Relaxed structures from a DFT study of RhH(CO)4 adsorbed on Rh(111) precovered with 10.2 O per nm²

They can include metastable forms and reference structures, such as a clean host or a free molecule. Learned potentials proposed many of the starting structures, and made any amorphous part.

A slab (C4HO20Rh101), relaxed in rev-vdW-DF2 with the first 50 atoms held:
126
Lattice="13.4753 0 0 -6.7377 11.67 0 0 0 27.5" pbc="T T F"
Rh 0 1.556 6
Rh 2.695 1.556 6
Rh 5.39 1.556 6
Rh 8.085 1.556 6
Rh 10.78 1.556 6
Rh -1.347 3.89 6
Rh 1.348 3.89 6
Rh 4.043 3.89 6
Rh 6.738 3.89 6
Rh 9.433 3.89 6
Rh -2.695 6.224 6
Rh 0 6.224 6
Rh 2.695 6.224 6
Rh 5.39 6.224 6
Rh 8.085 6.224 6
Rh -4.043 8.558 6
Rh -1.347 8.558 6
Rh 1.348 8.558 6
Rh 4.043 8.558 6
Rh 6.738 8.558 6
Rh -5.39 10.892 6
Rh -2.695 10.892 6
Rh 0 10.892 6
Rh 2.695 10.892 6
Rh 5.39 10.892 6
Rh 1.348 0.778 8.2
Rh 4.043 0.778 8.2
Rh 6.738 0.778 8.2
Rh 9.433 0.778 8.2
Rh 12.128 0.778 8.2
Rh 0 3.112 8.2
Rh 2.695 3.112 8.2
Rh 5.39 3.112 8.2
Rh 8.085 3.112 8.2
Rh 10.78 3.112 8.2
Rh -1.347 5.446 8.2
Rh 1.348 5.446 8.2
Rh 4.043 5.446 8.2
Rh 6.738 5.446 8.2
Rh 9.433 5.446 8.2
Rh -2.695 7.78 8.2
Rh 0 7.78 8.2
Rh 2.695 7.78 8.2
Rh 5.39 7.78 8.2
Rh 8.085 7.78 8.2
Rh -4.043 10.114 8.2
Rh -1.347 10.114 8.2
Rh 1.348 10.114 8.2
Rh 4.043 10.114 8.2
Rh 6.738 10.114 8.2
Rh 4.053 2.343 10.341
Rh 6.726 6.987 10.328
Rh -5.377 9.343 10.347
Rh 0.008 0.008 10.352
Rh 2.7 0.009 10.391
Rh 5.39 0 10.373
Rh 10.779 0 10.352
Rh -1.344 2.333 10.377
Rh 1.355 2.333 10.385
Rh 6.737 2.341 10.386
Rh 9.42 2.328 10.367
Rh -0.002 4.656 10.372
Rh 2.682 4.675 10.394
Rh 5.388 4.662 10.356
Rh 8.085 4.665 10.367
Rh 10.78 4.666 10.392
Rh -4.038 7 10.385
Rh -1.336 7.008 10.359
Rh 1.339 6.994 10.382
Rh 4.021 7.006 10.392
Rh -2.704 9.341 10.369
Rh 0.004 9.321 10.375
Rh 2.695 9.335 10.425
Rh 5.396 9.352 10.398
Rh 1.345 11.66 10.355
Rh 5.376 6.23 12.523
Rh 6.754 8.504 12.483
Rh 0.038 1.486 12.609
Rh 10.717 1.523 12.616
Rh 2.741 1.584 12.623
Rh 5.422 1.589 12.602
Rh 4.086 3.947 12.621
Rh 9.401 3.878 12.598
Rh -2.696 6.208 12.586
Rh -0.021 6.242 12.6
Rh 8.095 6.192 12.604
Rh -1.342 8.568 12.595
Rh 0.047 10.841 12.574
Rh 2.714 10.828 12.617
Rh -5.412 10.912 12.593
Rh 5.416 10.882 12.612
Rh 8.06 1.534 12.67
Rh 2.765 6.305 12.683
Rh 4.165 8.578 12.716
Rh -1.382 3.812 12.827
Rh 1.345 3.87 12.757
Rh 1.316 8.526 12.761
Rh -4.091 8.56 12.789
Rh -2.677 10.904 12.801
Rh 6.726 3.94 12.946
O 1.355 5.522 13.82
O -2.651 7.723 13.848
O 4.09 0.869 13.875
O 6.73 2.24 13.942
O 0.013 2.963 13.912
O 10.629 3.012 13.905
O 2.789 3.126 13.865
O 8.24 4.755 13.945
O 5.281 4.869 13.948
O -1.372 5.488 13.857
O 7.917 7.726 13.866
O -1.237 10.103 13.878
O -4.149 10.181 13.907
O 1.365 11.579 13.853
O 4.054 11.611 13.854
O 6.757 11.618 13.893
H 3.378 6.511 14.32
C 0.749 8.25 14.582
C 4.863 8.663 14.571
Rh 2.941 8.01 15.063
O 5.718 8.956 15.314
O 0.001 8.158 15.469
C 2.707 9.633 16.095
C 3.039 6.878 16.596
O 2.622 10.55 16.768
O 3.13 6.182 17.5

A slab (C4HO20Rh101), relaxed in rev-vdW-DF2 with the first 50 atoms held:
126
Lattice="13.4753 0 0 -6.7377 11.67 0 0 0 27.5" pbc="T T F"
Rh 0 1.556 6
Rh 2.695 1.556 6
Rh 5.39 1.556 6
Rh 8.085 1.556 6
Rh 10.78 1.556 6
Rh -1.347 3.89 6
Rh 1.348 3.89 6
Rh 4.043 3.89 6
Rh 6.738 3.89 6
Rh 9.433 3.89 6
Rh -2.695 6.224 6
Rh 0 6.224 6
Rh 2.695 6.224 6
Rh 5.39 6.224 6
Rh 8.085 6.224 6
Rh -4.043 8.558 6
Rh -1.347 8.558 6
Rh 1.348 8.558 6
Rh 4.043 8.558 6
Rh 6.738 8.558 6
Rh -5.39 10.892 6
Rh -2.695 10.892 6
Rh 0 10.892 6
Rh 2.695 10.892 6
Rh 5.39 10.892 6
Rh 1.348 0.778 8.2
Rh 4.043 0.778 8.2
Rh 6.738 0.778 8.2
Rh 9.433 0.778 8.2
Rh 12.128 0.778 8.2
Rh 0 3.112 8.2
Rh 2.695 3.112 8.2
Rh 5.39 3.112 8.2
Rh 8.085 3.112 8.2
Rh 10.78 3.112 8.2
Rh -1.347 5.446 8.2
Rh 1.348 5.446 8.2
Rh 4.043 5.446 8.2
Rh 6.738 5.446 8.2
Rh 9.433 5.446 8.2
Rh -2.695 7.78 8.2
Rh 0 7.78 8.2
Rh 2.695 7.78 8.2
Rh 5.39 7.78 8.2
Rh 8.085 7.78 8.2
Rh -4.043 10.114 8.2
Rh -1.347 10.114 8.2
Rh 1.348 10.114 8.2
Rh 4.043 10.114 8.2
Rh 6.738 10.114 8.2
Rh 1.348 2.328 10.339
Rh 4.033 2.326 10.347
Rh 0.001 4.657 10.348
Rh 2.709 4.67 10.35
Rh 1.347 11.663 10.349
Rh 4.038 11.662 10.347
Rh 2.694 0 10.41
Rh 5.388 0.006 10.387
Rh 6.737 2.33 10.389
Rh 9.432 2.332 10.376
Rh 12.124 2.336 10.372
Rh 5.391 4.657 10.373
Rh 8.088 4.668 10.398
Rh 10.772 4.674 10.379
Rh -4.04 7 10.403
Rh -1.351 7.011 10.366
Rh 1.35 7 10.372
Rh 4.053 7 10.374
Rh 6.748 7.007 10.37
Rh -5.375 9.343 10.37
Rh -2.704 9.345 10.365
Rh 0.004 9.328 10.364
Rh 5.39 9.324 10.366
Rh 6.738 11.661 10.361
Rh 2.698 9.328 10.456
Rh -0.016 1.592 12.522
Rh 1.351 3.946 12.518
Rh 0.055 6.197 12.503
Rh 5.346 6.224 12.531
Rh 8.052 1.459 12.619
Rh 10.853 1.47 12.601
Rh 5.382 1.576 12.619
Rh -1.217 3.849 12.632
Rh 3.975 3.963 12.628
Rh 2.697 6.242 12.56
Rh -1.308 8.579 12.558
Rh 6.708 8.583 12.564
Rh 0.072 10.87 12.57
Rh 5.312 10.854 12.572
Rh 6.743 3.883 12.742
Rh 8.074 6.2 12.75
Rh 2.697 10.853 12.684
Rh 9.494 3.78 12.776
Rh -2.621 6.163 12.774
Rh 1.317 8.488 12.767
Rh 4.067 8.49 12.761
Rh -4.03 8.559 12.779
Rh -5.45 10.945 12.774
Rh -2.677 10.932 12.757
Rh 2.65 1.631 12.87
O 5.314 3.14 13.834
O -1.226 10.119 13.83
O 6.596 10.113 13.847
O 4.131 0.825 13.918
O 1.128 0.908 13.918
O 8.081 2.95 13.887
O 10.957 2.975 13.865
O 2.563 3.337 13.915
O -1.103 5.411 13.879
O 9.45 5.39 13.907
O 6.575 5.514 13.867
O -2.565 7.788 13.858
O 7.983 7.8 13.857
O -4.05 10.15 13.911
O 1.325 11.595 13.924
O 4.07 11.617 13.914
H 2.656 5.997 14.266
C 0.631 8.156 14.549
C 4.74 8.135 14.554
Rh 2.694 7.586 15.027
O -0.143 8.145 15.422
O 5.529 8.134 15.415
C 2.696 9.158 16.135
C 2.714 6.404 16.52
O 2.697 10.072 16.817
O 2.728 5.684 17.409

A slab (C4HO20Rh101), relaxed in rev-vdW-DF2 with the first 50 atoms held:
126
Lattice="13.4753 0 0 -6.7377 11.67 0 0 0 27.5" pbc="T T F"
Rh 0 1.556 6
Rh 2.695 1.556 6
Rh 5.39 1.556 6
Rh 8.085 1.556 6
Rh 10.78 1.556 6
Rh -1.347 3.89 6
Rh 1.348 3.89 6
Rh 4.043 3.89 6
Rh 6.738 3.89 6
Rh 9.433 3.89 6
Rh -2.695 6.224 6
Rh 0 6.224 6
Rh 2.695 6.224 6
Rh 5.39 6.224 6
Rh 8.085 6.224 6
Rh -4.043 8.558 6
Rh -1.347 8.558 6
Rh 1.348 8.558 6
Rh 4.043 8.558 6
Rh 6.738 8.558 6
Rh -5.39 10.892 6
Rh -2.695 10.892 6
Rh 0 10.892 6
Rh 2.695 10.892 6
Rh 5.39 10.892 6
Rh 1.348 0.778 8.2
Rh 4.043 0.778 8.2
Rh 6.738 0.778 8.2
Rh 9.433 0.778 8.2
Rh 12.128 0.778 8.2
Rh 0 3.112 8.2
Rh 2.695 3.112 8.2
Rh 5.39 3.112 8.2
Rh 8.085 3.112 8.2
Rh 10.78 3.112 8.2
Rh -1.347 5.446 8.2
Rh 1.348 5.446 8.2
Rh 4.043 5.446 8.2
Rh 6.738 5.446 8.2
Rh 9.433 5.446 8.2
Rh -2.695 7.78 8.2
Rh 0 7.78 8.2
Rh 2.695 7.78 8.2
Rh 5.39 7.78 8.2
Rh 8.085 7.78 8.2
Rh -4.043 10.114 8.2
Rh -1.347 10.114 8.2
Rh 1.348 10.114 8.2
Rh 4.043 10.114 8.2
Rh 6.738 10.114 8.2
Rh 1.353 2.326 10.347
Rh 5.377 9.333 10.345
Rh -2.697 9.353 10.343
Rh -0.001 0 10.386
Rh 2.693 0.001 10.408
Rh 5.391 0.011 10.394
Rh 4.035 2.326 10.35
Rh 6.734 2.332 10.394
Rh 9.436 2.327 10.378
Rh 12.128 2.33 10.387
Rh -2.697 4.67 10.386
Rh 0.007 4.66 10.364
Rh 2.694 4.664 10.377
Rh 5.38 4.657 10.366
Rh 8.085 4.659 10.375
Rh -1.349 7.012 10.358
Rh 1.345 7 10.376
Rh 4.04 7.001 10.372
Rh 6.749 7.008 10.352
Rh 9.428 7.004 10.39
Rh -5.379 9.34 10.362
Rh 0.003 9.332 10.367
Rh 1.347 11.668 10.354
Rh 4.039 11.666 10.358
Rh 2.692 9.335 10.456
Rh 0.039 6.237 12.523
Rh 5.372 6.261 12.507
Rh 6.716 8.556 12.498
Rh 8.043 1.473 12.62
Rh 10.817 1.459 12.624
Rh -0.013 1.554 12.614
Rh 5.401 1.583 12.634
Rh 1.37 3.951 12.614
Rh 4.022 3.965 12.624
Rh 2.7 6.239 12.558
Rh 8.035 6.318 12.637
Rh -4.07 8.534 12.633
Rh -1.319 8.582 12.57
Rh 5.338 10.842 12.595
Rh 0.071 10.875 12.579
Rh -1.351 3.9 12.717
Rh 6.741 3.956 12.747
Rh -2.675 6.228 12.713
Rh -5.424 10.872 12.737
Rh 2.695 10.851 12.696
Rh 9.415 3.823 12.755
Rh 1.319 8.497 12.762
Rh 4.057 8.498 12.758
Rh -2.684 10.892 12.778
Rh 2.691 1.6 12.881
O 0.041 3.127 13.829
O 5.344 3.161 13.846
O 9.361 5.497 13.842
O -2.666 7.823 13.826
O 6.645 10.008 13.84
O -1.22 10.109 13.842
O 1.222 0.773 13.906
O 4.159 0.803 13.924
O 8.049 2.982 13.88
O 10.799 2.975 13.877
O 2.69 3.308 13.912
O -1.202 5.532 13.855
O 6.625 5.63 13.873
O -4.084 10.033 13.891
O 1.324 11.612 13.928
O 4.08 11.595 13.926
H 2.695 6.013 14.268
C 4.784 8.098 14.517
C 0.659 8.158 14.558
Rh 2.715 7.603 15.022
O 5.585 8.056 15.367
O -0.126 8.157 15.422
C 2.75 9.182 16.12
C 2.688 6.429 16.52
O 2.772 10.1 16.796
O 2.672 5.712 17.411

A slab (C4HO20Rh101), relaxed in rev-vdW-DF2 with the first 50 atoms held:
126
Lattice="13.4753 0 0 -6.7377 11.67 0 0 0 27.5" pbc="T T F"
Rh 0 1.556 6
Rh 2.695 1.556 6
Rh 5.39 1.556 6
Rh 8.085 1.556 6
Rh 10.78 1.556 6
Rh -1.347 3.89 6
Rh 1.348 3.89 6
Rh 4.043 3.89 6
Rh 6.738 3.89 6
Rh 9.433 3.89 6
Rh -2.695 6.224 6
Rh 0 6.224 6
Rh 2.695 6.224 6
Rh 5.39 6.224 6
Rh 8.085 6.224 6
Rh -4.043 8.558 6
Rh -1.347 8.558 6
Rh 1.348 8.558 6
Rh 4.043 8.558 6
Rh 6.738 8.558 6
Rh -5.39 10.892 6
Rh -2.695 10.892 6
Rh 0 10.892 6
Rh 2.695 10.892 6
Rh 5.39 10.892 6
Rh 1.348 0.778 8.2
Rh 4.043 0.778 8.2
Rh 6.738 0.778 8.2
Rh 9.433 0.778 8.2
Rh 12.128 0.778 8.2
Rh 0 3.112 8.2
Rh 2.695 3.112 8.2
Rh 5.39 3.112 8.2
Rh 8.085 3.112 8.2
Rh 10.78 3.112 8.2
Rh -1.347 5.446 8.2
Rh 1.348 5.446 8.2
Rh 4.043 5.446 8.2
Rh 6.738 5.446 8.2
Rh 9.433 5.446 8.2
Rh -2.695 7.78 8.2
Rh 0 7.78 8.2
Rh 2.695 7.78 8.2
Rh 5.39 7.78 8.2
Rh 8.085 7.78 8.2
Rh -4.043 10.114 8.2
Rh -1.347 10.114 8.2
Rh 1.348 10.114 8.2
Rh 4.043 10.114 8.2
Rh 6.738 10.114 8.2
Rh 0.016 4.667 10.343
Rh -2.706 9.338 10.341
Rh 0.006 0.005 10.374
Rh 2.698 0.008 10.392
Rh 5.378 0.006 10.368
Rh 1.34 2.329 10.353
Rh 4.043 2.318 10.371
Rh 6.751 2.339 10.368
Rh 9.443 2.33 10.384
Rh 12.116 2.335 10.395
Rh 2.699 4.662 10.382
Rh 5.383 4.662 10.367
Rh 8.082 4.674 10.373
Rh 10.781 4.661 10.383
Rh -1.347 7.009 10.358
Rh 1.349 7 10.373
Rh 4.045 7.001 10.373
Rh 6.737 7.013 10.367
Rh 9.43 6.997 10.39
Rh -5.381 9.346 10.364
Rh 0.006 9.335 10.379
Rh 2.697 9.313 10.413
Rh 5.389 9.333 10.384
Rh 4.046 11.643 10.356
Rh 1.348 11.655 10.371
Rh 0.062 6.237 12.542
Rh 5.322 6.233 12.533
Rh 5.349 1.534 12.641
Rh 10.749 1.55 12.635
Rh 9.488 3.844 12.623
Rh -1.361 3.899 12.623
Rh 1.357 3.949 12.633
Rh 4.02 3.944 12.597
Rh 2.694 6.236 12.565
Rh -1.323 8.586 12.568
Rh 6.704 8.569 12.565
Rh 2.695 10.787 12.583
Rh 0.03 10.851 12.587
Rh 5.33 10.867 12.613
Rh -2.684 10.967 12.636
Rh 8.078 1.499 12.713
Rh 2.741 1.593 12.658
Rh -2.658 6.23 12.705
Rh 1.323 8.535 12.746
Rh 4.067 8.528 12.748
Rh -0.004 1.585 12.777
Rh 6.722 3.881 12.758
Rh 8.057 6.211 12.757
Rh -4.023 8.58 12.787
Rh -5.407 10.916 12.752
O -1.202 5.485 13.832
O -1.317 10.134 13.813
O 6.639 10.088 13.838
O 9.455 0.604 13.851
O 6.693 0.702 13.853
O 12.037 0.749 13.864
O 1.418 0.832 13.895
O 5.29 3.096 13.861
O 8.169 3.089 13.865
O -0.019 3.222 13.873
O 2.705 3.205 13.86
O 9.479 5.366 13.864
O 6.556 5.524 13.866
O -2.583 7.792 13.864
O 7.988 7.815 13.864
O -3.985 10.202 13.893
H 2.673 6.017 14.265
C 0.636 8.222 14.538
C 4.741 8.157 14.546
Rh 2.692 7.62 15.013
O -0.134 8.237 15.416
O 5.526 8.153 15.411
C 2.705 9.18 16.136
C 2.688 6.425 16.497
O 2.716 10.085 16.83
O 2.688 5.696 17.379

A slab (C4HO20Rh101), relaxed in rev-vdW-DF2 with the first 50 atoms held:
126
Lattice="13.4753 0 0 -6.7377 11.67 0 0 0 27.5" pbc="T T F"
Rh 0 1.556 6
Rh 2.695 1.556 6
Rh 5.39 1.556 6
Rh 8.085 1.556 6
Rh 10.78 1.556 6
Rh -1.347 3.89 6
Rh 1.348 3.89 6
Rh 4.043 3.89 6
Rh 6.738 3.89 6
Rh 9.433 3.89 6
Rh -2.695 6.224 6
Rh 0 6.224 6
Rh 2.695 6.224 6
Rh 5.39 6.224 6
Rh 8.085 6.224 6
Rh -4.043 8.558 6
Rh -1.347 8.558 6
Rh 1.348 8.558 6
Rh 4.043 8.558 6
Rh 6.738 8.558 6
Rh -5.39 10.892 6
Rh -2.695 10.892 6
Rh 0 10.892 6
Rh 2.695 10.892 6
Rh 5.39 10.892 6
Rh 1.348 0.778 8.2
Rh 4.043 0.778 8.2
Rh 6.738 0.778 8.2
Rh 9.433 0.778 8.2
Rh 12.128 0.778 8.2
Rh 0 3.112 8.2
Rh 2.695 3.112 8.2
Rh 5.39 3.112 8.2
Rh 8.085 3.112 8.2
Rh 10.78 3.112 8.2
Rh -1.347 5.446 8.2
Rh 1.348 5.446 8.2
Rh 4.043 5.446 8.2
Rh 6.738 5.446 8.2
Rh 9.433 5.446 8.2
Rh -2.695 7.78 8.2
Rh 0 7.78 8.2
Rh 2.695 7.78 8.2
Rh 5.39 7.78 8.2
Rh 8.085 7.78 8.2
Rh -4.043 10.114 8.2
Rh -1.347 10.114 8.2
Rh 1.348 10.114 8.2
Rh 4.043 10.114 8.2
Rh 6.738 10.114 8.2
Rh 8.089 0.014 10.339
Rh 2.683 4.666 10.348
Rh 5.373 4.664 10.349
Rh 4.05 6.992 10.339
Rh 10.783 0 10.379
Rh 13.469 0.008 10.353
Rh 1.343 2.332 10.398
Rh 4.035 2.326 10.386
Rh 6.734 2.341 10.387
Rh 9.431 2.338 10.357
Rh 12.123 2.337 10.397
Rh -2.692 4.661 10.366
Rh 0.01 4.681 10.365
Rh 8.091 4.67 10.368
Rh -4.04 7.008 10.4
Rh -1.357 7.014 10.373
Rh 1.359 6.998 10.411
Rh 6.744 7.006 10.387
Rh -5.381 9.343 10.365
Rh -2.695 9.338 10.374
Rh -0.007 9.347 10.377
Rh 2.699 9.322 10.358
Rh 5.392 9.334 10.385
Rh -4.048 11.658 10.365
Rh -1.345 11.661 10.379
Rh 6.65 3.905 12.546
Rh 4.038 8.522 12.535
Rh 2.718 10.856 12.533
Rh 2.717 1.54 12.605
Rh 8.081 1.637 12.643
Rh 10.689 1.552 12.617
Rh 9.44 3.835 12.643
Rh -1.33 3.907 12.622
Rh 1.382 3.93 12.639
Rh 4.016 3.876 12.554
Rh -2.71 6.223 12.619
Rh 0.029 6.294 12.64
Rh 1.369 8.582 12.64
Rh 6.739 8.553 12.6
Rh 5.291 10.854 12.649
Rh 5.396 1.614 12.656
Rh 2.698 6.222 12.724
Rh 5.356 6.236 12.657
Rh -3.986 8.586 12.657
Rh -1.362 8.61 12.682
Rh -5.424 10.868 12.664
Rh -2.68 10.879 12.674
Rh 0.054 10.941 12.682
Rh -0.047 1.55 12.809
Rh 8.057 6.172 12.786
O -1.33 5.483 13.827
O 11.953 0.734 13.884
O 1.413 0.764 13.86
O 4.057 0.815 13.872
O 6.758 0.865 13.882
O 9.426 2.319 13.948
O 0.016 3.199 13.873
O 2.776 4.588 13.903
O 6.613 5.32 13.898
O 9.483 5.375 13.88
O 4.045 7.136 13.906
O 0.027 7.824 13.882
O 8.1 7.841 13.855
O 6.636 10.065 13.852
O 1.486 10.155 13.869
O -2.686 9.354 13.96
H -4.6 10.161 15.522
O -1.568 10.972 16.421
O 0.004 0.657 16.67
C -2.646 10.711 16.713
O 8.069 7.291 16.878
C -5.9 11.565 16.87
C 8.413 8.379 16.994
Rh -4.493 10.239 17.116
C -4.354 10.343 19.074
O -4.274 10.405 20.213
